Calculated properties

rev-vdW-DF2 gives the reaction Ta(N(CH3)2)2* + H* → Ta(N(CH3)2)* + HN(CH3)2* on N-terminated ε-TaN(10-11) (remark: this method missed its lab check; the saddle is only one stage's, and another may be higher; DFT didn't follow the whole path) an ETS − EIS, with the reactants adsorbed separately as the initial state of 2.07 eV.

B2GP-PLYP-D3(BJ)//ωB97X-D3(BJ) predicts that the gas-phase ion-pair formation e⁻ + GaH2(NMe3) → GaH(NMe3)⁺ + H⁻ + e⁻ (remark: not checked against measurements) has a thermochemical onset at 0 K of 8.02 eV.

r²SCAN gives the asymmetric 77° grain boundary (3 -1 0)/(1 1 0) in δ-Ni2Si (remark: may depend on the cell's size) an area-normalized excess volume of 0.22 Å, a d_min(Si-Si) of 2.47 Å, a closest Si-Ni approach of 2.21 Å and a d_min(Ni-Ni) of 2.34 Å.

r2SCAN+rVV10 predicts that a vacuum-separated HfO2 (001) slab containing 8 cation planes and constructed from the non-centrosymmetric orthorhombic structure (space group Pca2_1) (polar axis ∥ c, bare, relaxed in-plane cell, as-cut areas, +/− faces defined by as-cut P) (remark: this method missed its lab check; the film left that phase as it relaxed, and what it became depends on the search) has a percentage change from bulk in the separation of cation layers 1 and 2 (labelled from the positively polarised face) of 3.8 %, a percentage change from bulk in the separation of cation layers 2 and 3 (labelled from the positively polarised face) of 6.2 %, a percentage change from bulk in the separation of cation layers 3 and 4 (labelled from the positively polarised face) of 4.0 %, a percentage change from bulk in the separation of cation layers 4 and 5 (labelled from the positively polarised face) of 5.6 %, a percentage change from bulk in the separation of cation layers 5 and 6 (labelled from the positively polarised face) of 4.0 % and a percentage change from bulk in the separation of cation layers 6 and 7 (labelled from the positively polarised face) of 6.2 %.